Calculated properties

With GGA-PBEsol, we obtain for a (001) slab of aluminum (about 10 Å thick, with In for the outermost Al) an average DOS within approximately ±0.2 eV of the Fermi level of 0.430 states/eV per atom.
Calculations on the (111) facet of auricupride (AuCu$_3$) (4.4 Å film) with r²SCAN (remark: doubtful) yield an average DOS within approximately ±0.2 eV of the Fermi level of 0.304 states/eV per atom.
Calculations on ordered Zr$_{0.5}$Ti$_{0.5}$N (space group R$\bar{3}$m, No. 166) with GGA-PBEsol yield an average DOS within approximately ±0.2 eV of the Fermi level of 0.404 states/eV per atom.
Calculations on the (010) facet of MoW$_2$ (space group Fmmm, No. 69) (6.7 Å film) with GGA-PBEsol yield an average DOS within approximately ±0.2 eV of the Fermi level of 0.881 states/eV per atom.
Calculations on the (100) facet of PdCo (space group Pmmn, No. 59) (4.0 Å film) with GGA-PBEsol yield an average DOS within approximately ±0.2 eV of the Fermi level of 1.258 states/eV per atom, a spin polarization ratio near the Fermi energy of -72.95 % and a maximum local spin moment of 2.062 μB.
Calculations on the (100) surface of NiCu6 (space group C2/m) (8.4 Å film) with r²SCAN yield an average DOS within approximately ±0.2 eV of the Fermi level of 0.418 states/eV per atom.
With r²SCAN, we obtain for the (100) facet of IrWO$_4$ (space group Cmmm, No. 65) (9.9 Å film) an average DOS within approximately ±0.2 eV of the Fermi level of 0.604 states/eV per atom.
Calculations on MoW$_2$Si$_6$ (space group I4/mmm, No. 139) with r²SCAN yield an average DOS within approximately ±0.2 eV of the Fermi level of 0.073 states/eV per atom.
With GGA-PBE, we obtain for the (010) facet of indium antimonide (space group Pmmn, No. 59) (6.1 Å film) an average DOS within approximately ±0.2 eV of the Fermi level of 0.689 states/eV per atom.
With DFT-LDA, we obtain for the (101) facet of FeMn (space group P4/mmm, No. 123) (5.9 Å film) (remark: doubtful) an average DOS within approximately ±0.2 eV of the Fermi level of 2.151 states/eV per atom.
With DFT-LDA, we obtain for the (110) facet of SnPd$_2$Li (space group Fm$\bar{3}$m, No. 225) (6.6 Å film) an average DOS within approximately ±0.2 eV of the Fermi level of 0.449 states/eV per atom.
Calculations on a (10$\bar{1}$0) slab of zirconium nitride (about 11 Å thick, with P for the outermost N) with DFT-LDA (remark: doubtful) yield an average DOS within approximately ±0.2 eV of the Fermi level of 0.359 states/eV per atom.
Calculations on a nanosheet of Ta$_2$PdS$_4$Se$_2$ (space group Cm, No. 8) (1 layer) with r2SCAN+rVV10 yield an average DOS within approximately ±0.2 eV of the Fermi level of 0.140 states/eV per atom.
Calculations on the (001) facet of Al$_4$Ti (space group Immm, No. 71) (7.0 Å film) with GGA-PBE yield an average DOS within approximately ±0.2 eV of the Fermi level of 1.039 states/eV per atom.
With GGA-PBEsol, we obtain for the (010) facet of ordered Zr$_{0.5}$Ti$_{0.5}$C (space group Pmmn, No. 59) (6.8 Å film) an average DOS within approximately ±0.2 eV of the Fermi level of 0.190 states/eV per atom.
With GGA-PBE, we obtain for the (111) facet of bcc potassium (13.6 Å film) an average DOS within approximately ±0.2 eV of the Fermi level of 0.928 states/eV per atom.
Calculations on the (100) facet of TaTi (space group Cmmm, No. 65) (6.5 Å film) with GGA-PBEsol yield an average DOS within approximately ±0.2 eV of the Fermi level of 1.383 states/eV per atom.
Calculations on the (11-20) surface of VNbN2 (space group P-6m2) (5.7 Å film) with GGA-PBEsol yield an average DOS within approximately ±0.2 eV of the Fermi level of 0.519 states/eV per atom, a spin polarization ratio near the Fermi energy of -0.31 % and a maximum local spin moment of 0.462 μB.
Calculations on the (001) facet of osmium dioxide (space group P4$_2$/mnm, No. 136) (11.2 Å film) with PW91 yield an average DOS within approximately ±0.2 eV of the Fermi level of 0.413 states/eV per atom.
With GGA-PBEsol, we obtain for the (001) facet of pyrite-type platinum diantimonide (space group Pa$\bar{3}$, No. 205) (9.7 Å film) an average DOS within approximately ±0.2 eV of the Fermi level of 0.351 states/eV per atom.
Calculations on a (110) slab of ruthenium aluminide (about 11 Å thick, with Ta for the outermost Al) with r²SCAN (remark: doubtful) yield an average DOS within approximately ±0.2 eV of the Fermi level of 0.599 states/eV per atom.
Calculations on the (11$\bar{2}$0) facet of CoNiO$_2$ (space group R$\bar{3}$m, No. 166) (4.2 Å film) with GGA-PBEsol yield an average DOS within approximately ±0.2 eV of the Fermi level of 1.034 states/eV per atom.
Calculations on a (0001) slab of Hg$_3$Li (about 7 Å thick, with Au for the outermost Hg) with WC yield an average DOS within approximately ±0.2 eV of the Fermi level of 0.350 states/eV per atom.
With SCAN, we obtain for ordered TiSi$_{0.5}$Ge$_{0.5}$ (space group P$\bar{6}$m2, No. 187) (remark: doubtful) an average DOS within approximately ±0.2 eV of the Fermi level of 0.373 states/eV per atom.
With GGA-PBEsol, we obtain for the (11$\bar{2}$0) facet of ordered Ta$_{0.5}$Nb$_{0.5}$C (space group R$\bar{3}$m, No. 166) (4.7 Å film) an average DOS within approximately ±0.2 eV of the Fermi level of 0.592 states/eV per atom.
With GGA-PBE, we obtain for the (110) facet of AlOs$_2$Ta (space group Fm$\bar{3}$m, No. 225) (4.4 Å film) an average DOS within approximately ±0.2 eV of the Fermi level of 0.893 states/eV per atom.
Calculations on a (110) slab of cerium monotelluride (about 8 Å thick, with Bi for the outermost Ce) with r²SCAN (remark: doubtful) yield an average DOS within approximately ±0.2 eV of the Fermi level of 0.704 states/eV per atom and a spin polarization ratio near the Fermi energy of 49.89 %.
With vdW-DF-C09, we obtain for a (110) slab of PtVSi (about 8 Å thick (on the ordered crystal's own axes)) an average DOS within approximately ±0.2 eV of the Fermi level of 0.874 states/eV per atom, a spin polarization ratio near the Fermi energy of 24.14 % and a maximum local spin moment of 1.722 μB.
Calculations on a (001) film of Ta (about 10 Å thick) with GGA-PBE yield an average DOS within approximately ±0.2 eV of the Fermi level of 0.858 states/eV per atom.
With GGA-PBEsol, we obtain for the (0001) facet of Ni$_2$Co (space group P$\bar{3}$m1, No. 164) (12.0 Å film) an average DOS within approximately ±0.2 eV of the Fermi level of 1.288 states/eV per atom, a spin polarization ratio near the Fermi energy of -74.97 % and a maximum local spin moment of 1.705 μB.
Calculations on the (001) facet of copper disulfide (space group Pa$\bar{3}$, No. 205) (8.6 Å film) with DFT-LDA yield an average DOS within approximately ±0.2 eV of the Fermi level of 0.574 states/eV per atom.
With optB88-vdW, we obtain for the (010) facet of platinum digermanide (space group Pnnm, No. 58) (15.5 Å film) an average DOS within approximately ±0.2 eV of the Fermi level of 0.511 states/eV per atom.